Relaxed structures from a DFT study of these cases:
- HfCl4 adsorbed on a full inhibitor layer of 3-hexyne (bound by hexyne + H* → C6H11*; 2.7 per nm²) on amorphous WO3 with 4.1 OH per nm² (a model of tungsten's native oxide)
- the reaction O-H* + HfCl4 → O-HfCl3* + HCl at a full inhibitor layer of 3-hexyne (bound by hexyne + H* → C6H11*; 2.7 per nm²) on amorphous WO3 with 4.1 OH per nm² (a model of tungsten's native oxide)
- the reaction O-[C6H11]* + HfCl4 → O-HfCl3* + [C6H11]Cl at a full inhibitor layer of 3-hexyne (bound by hexyne + H* → C6H11*; 2.7 per nm²) on amorphous WO3 with 4.1 OH per nm² (a model of tungsten's native oxide)
- HfCl4 adsorbed on a full inhibitor layer of 3-hexyne (bound by hexyne + H* → C6H11*; 2.7 per nm²), less one molecule per cell, on amorphous WO3 with 4.1 OH per nm² (a model of tungsten's native oxide)
- the reaction O-H* + HfCl4 → O-HfCl3* + HCl at a full inhibitor layer of 3-hexyne (bound by hexyne + H* → C6H11*; 2.7 per nm²), less one molecule per cell, on amorphous WO3 with 4.1 OH per nm² (a model of tungsten's native oxide)
- the reaction O-[C6H11]* + HfCl4 → O-HfCl3* + [C6H11]Cl at a full inhibitor layer of 3-hexyne (bound by hexyne + H* → C6H11*; 2.7 per nm²), less one molecule per cell, on amorphous WO3 with 4.1 OH per nm² (a model of tungsten's native oxide)

They can include metastable forms and reference structures, such as a clean host or a free molecule. Learned potentials proposed many of the starting structures, and made any amorphous part.

A slab (C24Cl4H46HfO75W24), relaxed in r2SCAN+rVV10 with the first 41 atoms held:
174
Lattice="13 0 0 -6.5 11.2583 0 0 0 30" pbc="T T F"
O 9.265 6.312 6
O 4.03 7.802 6.834
O 5.083 1.396 6.901
O 6.802 7.093 6.995
W 8.525 6.497 7.505
O 9.619 2.319 7.848
W 5.19 7.299 7.954
O -4.59 11.031 8.09
O 8.461 4.839 8.161
O -3.351 7.589 8.39
W 5.209 1.922 8.495
O -0.436 8.037 8.541
O 4.078 3.421 8.591
O 6.772 2.964 8.651
O 0 2.267 8.779
O 4.562 5.848 8.786
O 1.914 5.646 9.039
W 8.707 3.062 9.056
O 5.324 8.605 9.173
O 6.236 0.538 9.312
O -2.498 9.727 9.434
O 3.776 1.086 9.534
O 7.17 6.813 9.628
W -1.751 8.041 9.59
W 3.143 4.679 9.686
W -3.952 10.958 9.659
O -5.116 9.355 10.006
O -2.032 6.262 10.066
O 8.383 1.628 10.191
O 9.856 3.882 10.182
O 2.038 3.284 10.321
W 0.402 2.379 10.408
O 1.269 0.734 10.642
W 6.707 8.163 10.662
O -0.513 4.042 10.75
W 7.045 0.512 11.014
O 11.819 1.503 11.228
O 2.555 7.682 11.188
O 1.342 10.29 11.179
O 3.686 5.254 11.291
O -0.996 8.367 11.286
W -1.944 4.944 11.437
O 5.69 9.835 11.351
O 5.277 7.294 11.639
O 5.363 0.197 11.72
O -3.497 10.385 11.766
O 9.237 5.773 11.955
O 7.763 7.925 12.182
W 5.127 11.25 12.233
O -1.022 6.1 12.442
W 3.572 7.037 12.38
O 7.318 1.589 12.538
O 3.217 1.679 12.614
O 3.474 11.034 12.72
O 0.659 2.769 12.808
O 10.548 3.747 12.785
W 3.886 0.149 12.923
W -0.716 8.167 13.184
W 8.742 6.799 13.332
O 1.007 8.701 13.356
O 2.35 6.061 13.5
O -2.708 7.694 13.455
O 3.617 8.497 13.549
O 12.588 0.016 13.725
O -1.366 9.708 13.663
O 7.202 5.942 13.974
O 4.63 5.935 14.119
O 5.317 0.947 14.163
O 6.22 3.476 14.2
W 6.877 1.792 14.381
W 0.766 3.258 14.475
O 9.611 5.437 14.506
W 2.411 9.728 14.452
O -3.689 10.874 14.508
O 1.438 11.233 14.492
O 8.695 2.755 14.6
O 2.659 3.505 14.582
W 10.197 3.721 14.698
O -0.848 4.101 14.66
O 10.979 1.832 14.847
O -0.506 7.188 14.824
O 8.161 8.174 14.853
W 3.179 5.262 15.09
H -1.289 6.734 15.182
W 6.253 5.099 15.372
H 0.578 5.805 15.352
O 4.02 10.496 15.363
O 0.48 1.817 15.486
O 1.179 5.038 15.497
W -4.629 9.771 15.599
W 11.814 0.486 15.677
O 1.902 8.919 15.844
O 4.567 4.366 16.003
O 6.769 10.49 16.111
O 6.797 1.649 16.226
H 3.926 1.876 16.276
O 7.479 4.404 16.322
H -1.376 10.931 16.275
O 10.426 4.043 16.536
O 3.047 6.441 16.511
O 6.063 6.588 16.508
H -3.109 6.532 16.592
O -3.716 9.513 17.009
C 5.083 0.268 17.191
H 2.944 0.719 17.196
C 3.901 1.24 17.162
C -2.234 6.28 17.184
H -1.454 8.243 17.178
C -1.869 4.99 17.255
O 11.515 0.911 17.358
C 6.356 1.03 17.358
H 5.242 8.704 17.513
H 0.206 4.713 17.589
C 6.518 7.07 17.701
H 8.306 5.916 17.769
C 2.883 6.442 17.887
C -1.548 7.412 17.885
H 1.609 8.098 17.871
H 3.942 1.884 18.039
H -0.789 3.339 17.973
H 2.467 3.665 17.956
H -1.528 10.827 18.019
C -0.736 4.424 18.062
H 4.533 5.113 18.09
C 6.025 8.249 18.112
H -0.53 7.128 18.154
H 7.884 1.935 18.403
C 7.533 6.267 18.45
C 7.025 1.279 18.49
C 2.118 7.362 18.48
H 6.559 4.307 18.575
C 3.632 5.382 18.632
H -3.324 8.185 18.846
Cl 3.268 10.341 18.763
C 2.784 4.14 18.889
C -2.307 7.917 19.115
C 6.999 5.061 19.228
H 8.021 6.942 19.151
C 6.509 8.958 19.335
H 7.603 9.03 19.322
H 6.185 10.004 19.274
Hf 11.232 0.784 19.505
Cl 0.552 1.332 19.492
H 3.345 3.397 19.458
H 1.888 4.388 19.455
C -0.7 4.842 19.537
H -1.832 8.813 19.518
H 3.957 5.814 19.58
H -0.15 5.771 19.675
H 5.898 0.021 19.801
Cl 9.915 2.674 19.751
H 7.829 4.587 19.751
C 6.67 0.792 19.851
H -1.701 4.976 19.939
H -2.341 7.162 19.901
H 0.817 9.265 19.906
H 6.254 5.352 19.969
C 2.045 7.486 19.976
H -0.207 4.07 20.129
H 7.555 0.325 20.297
H 2.982 7.941 20.318
H 5.322 2.421 20.368
H 2.006 6.5 20.449
H -0.062 7.814 20.391
C 0.888 8.338 20.476
H 4.965 8.356 20.734
C 6.052 8.364 20.665
C 6.205 1.924 20.774
H 6.41 7.34 20.773
H 6.988 2.673 20.893
H 1.028 8.601 21.526
H 6.434 8.953 21.499
Cl 11.215 0.079 21.744
H 5.956 1.534 21.762

A slab (C24Cl4H46HfO75W24), relaxed in r2SCAN+rVV10 with the first 41 atoms held:
174
Lattice="13 0 0 -6.5 11.2583 0 0 0 30" pbc="T T F"
O 9.265 6.312 6
O 4.03 7.802 6.834
O 5.083 1.396 6.901
O 6.802 7.093 6.995
W 8.525 6.497 7.505
O 9.619 2.319 7.848
W 5.19 7.299 7.954
O -4.59 11.031 8.09
O 8.461 4.839 8.161
O -3.351 7.589 8.39
W 5.209 1.922 8.495
O -0.436 8.037 8.541
O 4.078 3.421 8.591
O 6.772 2.964 8.651
O 0 2.267 8.779
O 4.562 5.848 8.786
O 1.914 5.646 9.039
W 8.707 3.062 9.056
O 5.324 8.605 9.173
O 6.236 0.538 9.312
O -2.498 9.727 9.434
O 3.776 1.086 9.534
O 7.17 6.813 9.628
W -1.751 8.041 9.59
W 3.143 4.679 9.686
W -3.952 10.958 9.659
O -5.116 9.355 10.006
O -2.032 6.262 10.066
O 8.383 1.628 10.191
O 9.856 3.882 10.182
O 2.038 3.284 10.321
W 0.402 2.379 10.408
O 1.269 0.734 10.642
W 6.707 8.163 10.662
O -0.513 4.042 10.75
W 7.045 0.512 11.014
O 11.819 1.503 11.228
O 2.555 7.682 11.188
O 1.342 10.29 11.179
O 3.686 5.254 11.291
O -0.996 8.367 11.286
O 5.666 9.84 11.333
W -1.942 4.937 11.44
O 5.264 7.308 11.625
O 5.372 0.169 11.725
O -3.486 10.37 11.782
O 9.239 5.742 11.949
O 7.755 7.921 12.179
W 5.093 11.25 12.209
O -1.001 6.091 12.432
W 3.583 7.05 12.39
O 7.311 1.587 12.548
O 3.206 1.658 12.583
O 0.545 2.719 12.702
O 3.435 11.063 12.711
O 10.586 3.749 12.815
W 3.898 0.149 12.928
W -0.731 8.177 13.174
W 8.771 6.802 13.316
O -2.69 7.732 13.29
O 1.036 8.812 13.324
O 3.685 8.543 13.513
O 2.244 6.208 13.591
O 12.544 0.003 13.709
O -1.334 9.705 13.731
O 4.56 5.841 13.939
O 7.208 5.959 13.911
O 2.583 3.604 14.147
O 5.331 0.978 14.152
O 6.287 3.513 14.225
W 2.379 9.741 14.346
W 6.891 1.816 14.412
W 0.756 3.187 14.372
O 7.984 0.043 14.549
O 9.66 5.486 14.513
O -3.607 10.879 14.542
O 8.731 2.793 14.614
W 10.228 3.755 14.734
O -0.75 4.194 14.688
H -0.643 6.207 14.724
O -0.531 7.175 14.748
O -4.69 8.144 14.856
O 11.061 1.893 15.019
W 3.079 5.225 14.995
O 0.593 1.676 15.263
W 6.172 5.211 15.287
O 4.058 10.569 15.386
W 11.913 0.443 15.648
W -4.51 9.738 15.63
O 2.031 8.93 15.787
O 4.495 4.392 15.88
O 1.411 4.454 15.933
H 0.014 10.203 16.004
O 6.817 10.337 16.007
O 5.751 6.823 16.143
O 6.653 1.757 16.257
H 4.476 0.196 16.411
O 7.329 4.696 16.431
O 2.859 6.396 16.424
O 10.3 4.029 16.551
H 0.885 4.966 16.569
H -2.523 6.48 16.808
H 3.963 8.394 16.773
C -0.416 10.166 16.998
H -0.995 9.243 17.072
O -3.642 9.437 17.063
C 5.186 0.108 17.236
C 5.898 1.412 17.349
C 5.797 7.579 17.27
O 12.021 0.847 17.414
H 0.879 7.493 17.396
H 7.82 7.032 17.512
C 4.75 8.383 17.512
Cl 2.173 1.366 17.582
H 0.406 10.127 17.714
C -2.606 4.651 17.762
C -2.55 5.995 17.783
C 2.481 6.239 17.754
H 3.312 10.798 17.936
H 8.599 2.629 18.065
H 4.403 5.5 18.064
C 1.367 6.871 18.144
C 6.998 7.394 18.136
H -1.921 11.226 18.128
H 6.35 3.227 18.23
H 3.167 4.295 18.244
C 5.81 2.294 18.355
H 2.412 9.356 18.39
C 3.418 5.333 18.501
H 7.291 8.368 18.539
H 11.039 2.847 18.567
C 3.242 10.001 18.679
H -3.507 7.571 18.764
H -1.805 7.666 18.822
C 4.524 9.182 18.75
C 10.345 3.639 18.854
H 6.512 5.428 18.926
C -2.625 6.946 18.936
C 8.961 3.026 19.014
H 5.392 9.815 18.973
Hf 0.265 1.116 19.059
H -0.262 6.319 19.313
C 6.771 6.422 19.294
H 8.247 3.776 19.355
C 0.714 6.78 19.481
H 0.026 8.852 19.547
C 5.034 2.123 19.617
H 4.148 2.77 19.584
H 4.472 8.509 19.616
H 3.013 10.461 19.638
H 4.645 1.108 19.708
H 8.99 2.214 19.74
Cl 0.679 3.322 19.781
H -2.286 4.048 19.788
H 7.673 6.335 19.897
H 5.97 6.771 19.944
C 3.529 5.483 20.015
H 1.242 6.096 20.135
Cl -5.091 10.605 20.116
C 0.527 8.122 20.186
H 4.47 5.043 20.345
H 3.527 6.531 20.322
C -2.656 6.431 20.368
H 2.735 4.964 20.546
H 9.529 5.726 20.536
H 1.489 8.546 20.477
Cl 11.452 0.92 20.598
H -1.73 5.934 20.661
H 6.249 3.495 20.797
C 5.857 2.476 20.856
H 6.71 1.804 20.964
H -2.806 7.274 21.045
H -0.073 7.995 21.089
H 5.247 2.403 21.757

A slab (C24H46O75W24), relaxed in r2SCAN+rVV10 with the first 41 atoms held:
169
Lattice="13 0 0 -6.5 11.2583 0 0 0 30" pbc="T T F"
O 9.265 6.312 6
O 4.03 7.802 6.834
O 5.083 1.396 6.901
O 6.802 7.093 6.995
W 8.525 6.497 7.505
O 9.619 2.319 7.848
W 5.19 7.299 7.954
O -4.59 11.031 8.09
O 8.461 4.839 8.161
O -3.351 7.589 8.39
W 5.209 1.922 8.495
O -0.436 8.037 8.541
O 4.078 3.421 8.591
O 6.772 2.964 8.651
O 0 2.267 8.779
O 4.562 5.848 8.786
O 1.914 5.646 9.039
W 8.707 3.062 9.056
O 5.324 8.605 9.173
O 6.236 0.538 9.312
O -2.498 9.727 9.434
O 3.776 1.086 9.534
O 7.17 6.813 9.628
W -1.751 8.041 9.59
W 3.143 4.679 9.686
W -3.952 10.958 9.659
O -5.116 9.355 10.006
O -2.032 6.262 10.066
O 8.383 1.628 10.191
O 9.856 3.882 10.182
O 2.038 3.284 10.321
W 0.402 2.379 10.408
O 1.269 0.734 10.642
W 6.707 8.163 10.662
O -0.513 4.042 10.75
W 7.045 0.512 11.014
O 11.819 1.503 11.228
O 2.555 7.682 11.188
O 1.342 10.29 11.179
O 3.686 5.254 11.291
O -0.996 8.367 11.286
O 5.673 9.823 11.313
W -1.937 4.946 11.436
O 5.277 7.284 11.633
O 5.359 0.208 11.726
O -3.501 10.382 11.781
O 9.24 5.759 11.971
O 7.755 7.916 12.198
W 5.131 11.237 12.213
O -1.012 6.1 12.442
W 3.574 7.031 12.373
O 7.295 1.6 12.542
O 3.208 1.66 12.662
O 3.478 11.016 12.725
O 0.66 2.813 12.798
O 10.567 3.74 12.766
W 3.892 0.13 12.941
W -0.7 8.161 13.181
W 8.751 6.793 13.342
O -2.709 7.698 13.436
O 1.012 8.682 13.352
O 2.343 6.069 13.517
O 3.634 8.489 13.529
O -1.349 9.709 13.643
O 6.148 11.249 13.649
O 7.214 5.931 13.989
O 4.618 5.92 14.115
O 5.315 0.948 14.206
O 6.24 3.485 14.257
W 6.876 1.791 14.39
W 2.464 9.752 14.435
O 8.691 2.748 14.542
W 0.76 3.279 14.469
O 9.645 5.422 14.535
O 1.442 11.234 14.489
O 2.663 3.52 14.596
O -3.628 10.845 14.565
O 11.008 1.816 14.724
W 10.197 3.681 14.673
O -0.853 4.109 14.687
O -0.55 7.184 14.839
O 8.23 8.136 14.926
W 3.174 5.263 15.093
H -1.345 6.685 15.086
O 4.027 10.484 15.327
W 6.248 5.136 15.403
H 0.56 5.801 15.389
O 0.501 1.826 15.466
O 1.166 5.036 15.521
W 11.835 0.501 15.647
W -4.593 9.753 15.644
O 1.963 8.893 15.805
H -0.361 10.379 15.853
O 4.581 4.389 16.029
O 6.795 10.487 16.046
O 6.877 1.724 16.244
O 7.456 4.515 16.431
O 5.968 6.707 16.397
O 10.358 3.815 16.538
O 3.017 6.402 16.563
H -3.101 6.276 16.78
C -0.621 10.254 16.9
H 4.589 0.726 16.954
H 4.83 8.795 17.049
H -1.423 9.523 16.955
O -3.766 9.561 17.126
O 11.517 0.921 17.265
C -1.985 4.647 17.408
H 0.253 9.855 17.413
C 5.438 0.32 17.518
C 6.538 1.333 17.497
C -2.319 5.943 17.455
H -0.383 3.286 17.629
C 6.241 7.365 17.555
H 2.167 4.185 17.766
H 8.048 6.293 17.846
C 5.565 8.5 17.794
C 2.578 6.259 17.872
H 2.125 8.255 17.857
H -2.083 7.939 18.083
H 3.809 4.59 18.163
H 7.955 2.621 18.279
C -0.978 3.952 18.262
H -0.637 6.975 18.279
C 2.774 4.86 18.385
C -1.727 6.957 18.391
H 5.095 0.174 18.543
C 7.19 1.889 18.527
C 7.252 6.727 18.452
C 2.12 7.365 18.475
H 6.327 10.291 18.609
H -0.301 4.706 18.672
H 6.19 4.847 18.726
H 3.819 10.36 18.779
H 10.685 2.401 18.963
C 5.763 9.415 18.954
H 7.712 7.5 19.07
C 6.643 5.632 19.334
C -1.622 3.13 19.38
H 0.02 8.955 19.45
C 4.444 9.903 19.55
H 6.369 8.941 19.728
H 1.575 9.707 19.789
H -0.863 2.58 19.94
C 2.504 4.575 19.855
C -2.089 6.754 19.865
C 1.607 7.536 19.879
C 6.936 1.621 19.974
H 7.414 5.163 19.95
H 5.876 6.047 19.993
H -3.171 6.666 19.99
H 3.89 9.077 19.995
H 6.344 0.712 20.1
H 2.788 3.543 20.069
H -2.167 3.774 20.072
H 1.454 4.686 20.124
H 0.911 6.739 20.147
C 0.915 8.884 20.07
H -1.636 5.849 20.272
H 4.623 10.656 20.321
H 8.869 0.715 20.382
H 6.336 2.44 20.395
H 3.093 5.221 20.505
H -1.747 7.599 20.466
H 2.432 7.458 20.596
H 8.801 2.44 20.723
C 8.232 1.51 20.775
H 0.62 9.026 21.111
H 8.027 1.297 21.826

A slab (C24H46O75W24), relaxed in r2SCAN+rVV10 with the first 41 atoms held:
169
Lattice="13 0 0 -6.5 11.2583 0 0 0 30" pbc="T T F"
O 9.265 6.312 6
O 4.03 7.802 6.834
O 5.083 1.396 6.901
O 6.802 7.093 6.995
W 8.525 6.497 7.505
O 9.619 2.319 7.848
W 5.19 7.299 7.954
O -4.59 11.031 8.09
O 8.461 4.839 8.161
O -3.351 7.589 8.39
W 5.209 1.922 8.495
O -0.436 8.037 8.541
O 4.078 3.421 8.591
O 6.772 2.964 8.651
O 0 2.267 8.779
O 4.562 5.848 8.786
O 1.914 5.646 9.039
W 8.707 3.062 9.056
O 5.324 8.605 9.173
O 6.236 0.538 9.312
O -2.498 9.727 9.434
O 3.776 1.086 9.534
O 7.17 6.813 9.628
W -1.751 8.041 9.59
W 3.143 4.679 9.686
W -3.952 10.958 9.659
O -5.116 9.355 10.006
O -2.032 6.262 10.066
O 8.383 1.628 10.191
O 9.856 3.882 10.182
O 2.038 3.284 10.321
W 0.402 2.379 10.408
O 1.269 0.734 10.642
W 6.707 8.163 10.662
O -0.513 4.042 10.75
W 7.045 0.512 11.014
O 11.819 1.503 11.228
O 2.555 7.682 11.188
O 1.342 10.29 11.179
O 3.686 5.254 11.291
O -0.996 8.367 11.286
O 5.667 9.827 11.302
W -1.934 4.948 11.43
O 5.258 7.299 11.631
O 5.371 0.177 11.742
O -3.494 10.368 11.782
O 9.232 5.747 11.957
O 7.746 7.91 12.191
W 5.13 11.237 12.212
O -1.007 6.104 12.432
W 3.576 7.041 12.385
O 7.29 1.612 12.535
O 3.212 1.649 12.622
O 3.471 11.027 12.715
O 0.595 2.741 12.8
O 10.588 3.749 12.768
W 3.887 0.126 12.942
W -0.697 8.18 13.175
W 8.769 6.792 13.327
O 1.022 8.774 13.301
O -2.716 7.719 13.356
O 3.633 8.503 13.525
O 2.282 6.134 13.594
O -1.355 9.7 13.717
O 6.148 11.212 13.65
O 7.199 5.95 13.954
O 4.595 5.913 14.063
O 5.304 0.963 14.204
O 6.233 3.498 14.21
W 6.865 1.808 14.375
O 2.614 3.573 14.381
W 2.414 9.767 14.395
O 7.924 0.01 14.491
O 8.713 2.753 14.529
W 0.748 3.225 14.468
O 9.643 5.426 14.518
O -3.672 10.877 14.551
O 11.086 1.857 14.67
W 10.216 3.682 14.666
O -0.784 4.217 14.689
H -0.752 6.209 14.692
O -0.528 7.156 14.749
O 8.243 8.155 14.907
W 3.124 5.267 15.069
W 6.222 5.161 15.334
O 3.993 10.528 15.311
O 0.548 1.765 15.46
W 11.819 0.493 15.638
W -4.625 9.772 15.632
O 1.938 8.926 15.784
O 1.303 4.698 15.897
H -0.54 10.42 15.916
O 4.535 4.392 15.951
O 6.739 10.447 16.079
O 6.872 1.766 16.229
H 0.665 5.318 16.276
O 7.419 4.516 16.363
H -2.401 6.273 16.44
O 5.966 6.716 16.371
O 10.363 3.808 16.522
O 2.987 6.452 16.511
C -0.629 10.325 16.995
O -3.777 9.589 17.102
H 4.632 0.829 17.159
O 11.472 0.995 17.226
H -1.405 9.59 17.2
C -2.133 5.894 17.421
H 0.322 9.953 17.373
C 6.642 1.389 17.509
H 4.579 8.477 17.458
C 5.522 0.407 17.64
C -2.197 4.561 17.573
H 8.181 6.367 17.561
C 6.245 7.236 17.601
H 1.6 8.075 17.678
H 0.095 3.057 17.943
C 2.706 6.365 17.868
H 2.911 4.277 18.049
C 5.405 8.161 18.091
H 8.165 2.632 18.151
H 4.398 5.159 18.178
H -0.752 7.296 18.2
H -2.401 7.826 18.157
C 7.453 6.691 18.306
C -1.779 6.962 18.41
C 1.952 7.34 18.392
C 7.406 1.924 18.473
C 3.356 5.171 18.504
H 10.729 2.749 18.649
H 5.279 0.276 18.695
H 6.643 4.713 18.723
C -0.284 3.554 18.838
C -1.803 3.727 18.755
H 0.217 4.522 18.928
H 7.92 7.507 18.863
H 4.475 10.592 19.018
H 6.225 10.7 19.013
C 7.138 5.528 19.251
C 5.467 8.717 19.473
H 0.142 9.174 19.488
C 5.376 10.24 19.521
H -0.01 2.94 19.699
H -2.178 4.179 19.672
H 8.059 5.122 19.679
H 1.797 9.74 19.688
C 1.584 7.585 19.83
C 7.283 1.66 19.937
C -1.937 6.689 19.9
C 3.315 5.034 20.018
H 4.62 8.302 20.039
H 6.368 8.376 19.987
C 1.068 9.006 20.04
H 6.689 0.762 20.119
H 6.494 5.853 20.072
H -2.95 6.353 20.134
H 9.241 0.739 20.152
H 0.818 6.876 20.162
H 3.803 4.098 20.295
H -1.239 5.94 20.275
H 6.739 2.489 20.412
H 2.298 5.007 20.41
H 9.21 2.456 20.539
H 3.856 5.841 20.512
H 2.44 7.419 20.484
H -1.757 7.61 20.459
C 8.645 1.526 20.617
H 5.354 10.597 20.552
H 0.874 9.2 21.096
H 8.532 1.289 21.677

A slab (C24Cl3H45HfO75W24), relaxed in r2SCAN+rVV10 with the first 41 atoms held:
172
Lattice="13 0 0 -6.5 11.2583 0 0 0 30" pbc="T T F"
O 9.265 6.312 6
O 4.03 7.802 6.834
O 5.083 1.396 6.901
O 6.802 7.093 6.995
W 8.525 6.497 7.505
O 9.619 2.319 7.848
W 5.19 7.299 7.954
O -4.59 11.031 8.09
O 8.461 4.839 8.161
O -3.351 7.589 8.39
W 5.209 1.922 8.495
O -0.436 8.037 8.541
O 4.078 3.421 8.591
O 6.772 2.964 8.651
O 0 2.267 8.779
O 4.562 5.848 8.786
O 1.914 5.646 9.039
W 8.707 3.062 9.056
O 5.324 8.605 9.173
O 6.236 0.538 9.312
O -2.498 9.727 9.434
O 3.776 1.086 9.534
O 7.17 6.813 9.628
W -1.751 8.041 9.59
W 3.143 4.679 9.686
W -3.952 10.958 9.659
O -5.116 9.355 10.006
O -2.032 6.262 10.066
O 8.383 1.628 10.191
O 9.856 3.882 10.182
O 2.038 3.284 10.321
W 0.402 2.379 10.408
O 1.269 0.734 10.642
W 6.707 8.163 10.662
O -0.513 4.042 10.75
W 7.045 0.512 11.014
O 11.819 1.503 11.228
O 2.555 7.682 11.188
O 1.342 10.29 11.179
O 3.686 5.254 11.291
O -0.996 8.367 11.286
W -1.956 4.929 11.44
O 5.693 9.872 11.351
O 5.3 7.289 11.617
O 5.355 0.159 11.701
O -3.508 10.373 11.763
O 9.217 5.771 11.981
O 7.762 7.938 12.185
W 11.672 0.01 12.257
W 3.583 7.04 12.373
O 7.261 1.578 12.544
O -1.045 6.094 12.459
O 3.199 1.664 12.608
O 3.512 11.057 12.702
O 10.531 3.765 12.784
W 3.896 0.145 12.906
O 0.555 2.894 12.862
W -0.8 8.106 13.205
O 1.001 8.769 13.223
W 8.683 6.783 13.344
O 2.284 6.179 13.479
O -2.746 7.672 13.474
O 3.721 8.563 13.453
O -1.385 9.663 13.7
O 6.182 11.216 13.777
O 7.146 5.905 13.915
O 4.532 5.908 14.057
O 5.304 0.895 14.166
W 2.311 9.643 14.238
O 6.185 3.441 14.283
W 6.857 1.769 14.422
O 8.636 2.708 14.53
W 0.707 3.391 14.526
O 2.633 3.532 14.491
O -3.647 10.829 14.496
O 1.485 11.233 14.49
O 9.534 5.426 14.587
O 10.929 1.749 14.714
W 10.109 3.718 14.72
O -0.995 4.074 14.812
O -0.431 7.236 14.786
O 8.06 8.216 14.831
H 0.089 6.408 14.998
W 3.033 5.277 15.063
O 1.085 5.108 15.34
W 6.126 5.162 15.356
O 4.04 10.426 15.384
W 11.758 0.422 15.517
O 0.484 1.926 15.586
W -4.546 9.755 15.624
O 2.025 8.788 15.666
H 0.037 10.056 15.861
O 4.486 4.434 15.998
O 5.89 6.804 16.241
O 6.693 1.624 16.269
O -6.001 10.708 16.278
O 7.301 4.575 16.448
O 10.093 3.703 16.569
H -2.166 6.016 16.645
O 2.899 6.377 16.555
H -1.877 11.164 16.586
C -0.153 9.996 16.924
O -3.554 9.372 16.953
Cl 2.98 1.667 17.05
H 4.254 8.427 17.146
H -0.62 9.028 17.11
O 11.764 0.983 17.238
C -1.08 11.117 17.327
C 6.035 1.214 17.399
C 6.064 7.446 17.43
H 0.803 10.036 17.444
H 8.063 6.727 17.532
Hf 0.767 1.35 17.711
C 10.413 4.323 17.74
C -2.214 5.613 17.653
H 1.366 7.927 17.655
C 5.085 8.275 17.828
C 2.652 6.355 17.921
H 8.663 2.247 18.067
H 6.336 3.078 18.229
H 3.168 4.327 18.172
C 7.295 7.099 18.216
H 4.496 5.43 18.308
H -1.573 10.913 18.277
C 5.907 2.097 18.397
H -0.804 6.91 18.441
C 1.808 7.279 18.402
H -2.428 7.509 18.505
C 3.454 5.291 18.608
Cl 0.538 3.471 18.662
C -1.829 6.607 18.693
H 7.684 8.015 18.67
H 3.102 9.841 18.75
H 11.05 2.619 18.768
C 10.296 3.395 18.903
H 6.666 5.131 18.878
H 4.485 10.921 18.871
C 8.94 2.719 19.009
C 4.951 8.825 19.21
H 8.164 3.436 19.266
C 7.041 6.059 19.309
C 4.027 10.033 19.3
H -0.323 8.785 19.478
H 4.197 2.397 19.6
H 5.928 9.051 19.644
Cl -5.428 11.212 19.566
C 5.167 1.887 19.674
H 1.158 9.695 19.738
H 4.926 0.833 19.822
H 8.962 1.947 19.78
H 10.549 3.916 19.821
H 7.968 5.829 19.837
C 1.432 7.536 19.84
H 4.53 8.026 19.836
H 6.315 6.418 20.039
C 0.608 8.805 20.045
C 3.374 5.195 20.125
C -1.896 6.254 20.171
H 0.871 6.685 20.24
H 3.768 10.252 20.337
H -1.205 5.451 20.431
H 3.994 4.363 20.457
H 2.36 5.009 20.473
H -2.899 5.951 20.475
H 2.328 7.609 20.459
H 3.752 6.09 20.617
H 6.18 3.471 20.774
H -1.626 7.129 20.765
C 5.914 2.418 20.897
H 6.839 1.863 21.064
H 0.356 8.92 21.101
H 5.298 2.33 21.794
